First-principles data

compound & symmetry & case & functional & remark & overall reaction energy per atom removed [eV] \\
\hline
(10-14) MnCl$_{2}$ surface & - & reaction Mn* + 2 Cl* + Hhfac(g) → Mn vacancy + MnCl(hfac)(g) + HCl(g) at a top Mn atom (originally bonded to 5 Cl), cell area 1.58 nm² & rev-vdW-DF2//r²SCAN+rVV10 & r2SCAN+rVV10 missed its lab check on which materials etch & 2.20 \\
ScF$_{3}$(s) & Pm-3m & etch reaction ScF3(s) + NH3(g) → ScF3(NH3)(g) & HSE06-D3(BJ)//r²SCAN+rVV10 & only r2SCAN+rVV10 has a lab check's verdict & 2.22 \\
clean In$_{2}$O$_{3}$(111) slab with the bixbyite structure & - & reaction In* + 3 HCl(g) + 2 NH3(g) → In vacancy holding 3 H + InCl3(NH3)2(g) at a top In atom (originally bonded to 5 O), cell area 1.78 nm² & r²SCAN+rVV10 & not checked against measurements & -3.65 \\
clean (101) surface of anatase TiO$_{2}$ & - & reaction Ti* + 4 Hacac(g) → Ti vacancy holding 4 H + Ti(acac)4(g) at a top Ti atom (originally bonded to 5 O), cell area 1.55 nm² & r²SCAN+rVV10 & this method missed its lab check on which materials etch & -0.85 \\
NiO(s) & Fm-3m & etch reaction NiO(s) + 2 CH3COOH(g) → Ni(CH3COO)2(g) + H2O(g) & rev-vdW-DF2//r²SCAN+rVV10 & only r2SCAN+rVV10 has a lab check's verdict; a structure isn't fully relaxed; another spin state is close in energy & 0.45 \\
ZnCl$_{2}$(s) & Pna21 & etch reaction ZnCl2(s) + NMe3(g) → ZnCl2(NMe3)(g) & HSE06-D3(BJ)//r²SCAN+rVV10 & only r2SCAN+rVV10 has a lab check's verdict & 0.54 \\
α-AlF$_{3}$ (01-12) surface with one additional AlF$_{3}$ unit on it & - & reaction Al* + 3 F* + Ga(NMe2)3(g) → AlF2(NMe2)(g) + GaF(NMe2)2(g) at the added Al atom (originally bonded to 5 F), cell area 1.92 nm² & ωB97M-V//r²SCAN+rVV10 & r2SCAN+rVV10 missed its lab check on which materials etch & 3.48 \\
β-phase ZrF$_{4}$(100) & - & reaction Zr* + 4 F* + 2 PMe3(g) → Zr vacancy + ZrF4(PMe3)2(g) at a top Zr atom (originally bonded to 6 F), cell area 1.54 nm² & RPBE//r²SCAN+rVV10 & not checked against measurements & -0.01 \\
fluorinated α-Al$_{2}$O$_{3}$(0001) with 10.2 F/nm² & - & reaction Al* + 3 F* + 2 pyridine(g) → Al vacancy + AlF3(py)2(g) (py = pyridine) at a top Al atom (originally bonded to 3 F and 3 O), restructured surface, 1.37 nm² supercell & ωB97M-V//r²SCAN+rVV10 & not checked against measurements; the starting site has a lower form; the surface has many rebuilt forms, and lower ones may exist & 1.81 \\
fluorinated β-Ga2O3(010), with 11.6 F per nm² & - & reaction Ga* + 3 F* + 2 SiBr4(g) → Ga vacancy + GaFBr2(g) + 2 SiFBr3(g) at a top Ga atom (originally bonded to 3 F and 2 O), 1.37 nm² cell & ωB97M-V//r²SCAN+rVV10 & r2SCAN+rVV10 missed its lab check on which materials etch; the surface is metastable, as it has a lower form & 2.74 \\
(100) HfF$_{4}$ surface & - & reaction Hf* + 4 F* + SiI4(g) → Hf vacancy + HfF3I(g) + SiFI3(g) at a top Hf atom (originally bonded to 6 F), cell area 1.52 nm² & r²SCAN+rVV10 & this method missed its lab check on which materials etch & 3.39 \\
(0001) LaF$_{3}$ surface & - & reaction La* + 3 F* + Hacnac(g) → La vacancy + LaF2(acnac)(g) + HF(g) (acnac = 4-iminopent-2-en-2-olate) at a top La atom (originally bonded to 9 F), cell area 1.33 nm² & ωB97M-V//r²SCAN+rVV10 & r2SCAN+rVV10 missed its lab check on which materials etch & 6.41 \\
bulk LiF & Fm-3m & etch reaction LiF(s) + HNMe2(g) → Li(NMe2)(g) + HF(g) & HSE06-D3(BJ)//r²SCAN+rVV10 & only r2SCAN+rVV10 has a lab check's verdict & 4.79 \\
AlOF in amorphous form & - & reaction Al* + 3 F* + Hhfac(g) → Al vacancy + AlF2(hfac)(g) + HF(g) at a top Al atom (originally bonded to 4 F and 2 O), restructured surface, 1.39 nm² supercell & HSE06-D3(BJ)//r²SCAN+rVV10 & r2SCAN+rVV10 missed its lab check on which materials etch; one site of one small amorphous model & 4.34 \\
CuCl$_{2}$(s) & C2/m & etch reaction CuCl2(s) + C2H6(g) → CuCl(C2H5)(g) + HCl(g) & rev-vdW-DF2//r²SCAN+rVV10 & only r2SCAN+rVV10 has a lab check's verdict & 2.85 \\
fluorinated m-HfO$_{2}$(-111), F areal density 18.3 × 10¹⁴ cm⁻² & - & reaction Hf* + 4 F* + SiCl4(g) → Hf vacancy + HfF3Cl(g) + SiFCl3(g) at a top Hf atom (originally bonded to already come out onto the surface, 6.3 Å from its site, and has 6 F), restructured surface, 1.31 nm² supercell & rev-vdW-DF2//r²SCAN+rVV10 & r2SCAN+rVV10 missed its lab check on which materials etch; the surface has many rebuilt forms, and lower ones may exist; the surface is metastable, as it has a lower form & 1.97 \\